Simulation summary

GGA-PBE predicts that orthorhombic In2Al2PSb3 (space group Pmm2, #25) has a cell volume per atom of 30.4 Å³ per atom.

GGA-PBEsol gives monoclinic CaTiMn4Si4 (space group C2/m, #12) a calculated band gap of 0.00 eV.

GGA-PBEsol gives cubic perovskite SrTiO3 (-0.5% uniaxial strain along [001]) a calculated band gap of 1.81 eV. Experimentally, unstrained SrTiO3 (Pm-3m) has a band gap of 3.2 eV (298 K).

GGA-PBE predicts that cubic Ta6FeNi (space group Pm-3, #200) has a calculated band gap of 0.00 eV.

GGA-PBEsol predicts that monoclinic Ga3AlP2As2 (space group Cm, #8) has an a-axis lattice constant of 13.02 Å, a length of lattice vector b of 3.930 Å, a c-axis lattice parameter of 6.803 Å, a mass density of 4.340 g/cm3, a ⟨dNN⟩ of 2.383 Å and an angle between the a and c axes of the conventional cell of 100.0 deg.

PBE+D3(BJ) gives trigonal SnPt2S6 (space group P-31m, #162) (+1% biaxial strain in the (0001) plane) an a-axis lattice constant of 6.267 Å, a c-axis lattice parameter of 5.372 Å, a mass density of 6.373 g/cm3, a ⟨dNN⟩ of 2.422 Å, a min. Sn–1NN distance of 2.569 Å and a distance from Sn to its farthest first-shell neighbor of 2.569 Å.

GGA-PBEsol gives monoclinic Fe3CoS2Se2 (space group Pm, #6) (-3% uniaxial strain along [100], other dimensions held) an electronic DOS in a window of about ±0.2 eV centered on the Fermi energy of 0.741 states/eV per atom, a strain energy of 10.95 meV per atom and a stress along the uniaxial loading direction (positive for tension) of -9.139 GPa.

GGA-PBEsol gives rhombohedral Pd3Au3Sn2 (space group R-3m, #166) an electronic DOS in a window of about ±0.2 eV centered on the Fermi energy of 0.381 states/eV per atom.

GGA-PBE gives rutile GeO2 (space group P42/mnm, #136) (+1.6% biaxial strain in the (001) plane) a strain energy of 4.071 meV per atom and a mean in-plane normal stress in the tension-positive convention of 4.429 GPa.

MACE-MPA-0 (machine-learned potential) predicts that Sn3ZrPtS7 (space group I4mm) has a formation energy of -0.48 eV/atom.

GGA-PBEsol gives monoclinic ScAlN2 (space group C2/m, #12) (remark: without LO-TO splitting) an ω_max(Γ) of 711 cm^-1.

r²SCAN gives InS (space group I4/mcm) an a-axis lattice constant of 7.877 Å, a c-axis lattice parameter of 6.609 Å, a mass density of 4.758 g/cm3, a ⟨dNN⟩ of 2.697 Å and a minimum pair distance r_min around In sites of 2.494 Å. Experimentally, InS (orthorhombic, Pnnm) has a density of 5.2 g/cm³ (298 K).

GGA-PBE gives a sheet of GaTe a me* of 0.28 m0.

PET-OMat-S (machine-learned potential) predicts that cubic AlIn3Sb4 (space group P-43m, #215) has a cell volume per atom of 34.8 Å³ per atom.

GGA-PBE gives CoCu (space group P-6m2) a cell volume per atom of 11.5 Å³ per atom.

GGA-PBEsol gives delafossite CuYO2 (space group R-3m, #166) (+6.75% shear strain between [0001] and [1-100]) a ⟨dNN⟩ of 1.924 Å, a min. Y–1NN distance of 2.269 Å and a distance from Y to its farthest first-shell neighbor of 2.270 Å.